Simulation summary

At the DFT-LDA level, K3AlGa2Sb3H3 (Cm, no. 8) (remark: doubtful: it includes the strain energy of another functional's geometry) shows an E_mix (ref. KAlSbH and KGaSbH, both R3m) of 1.511 meV/atom.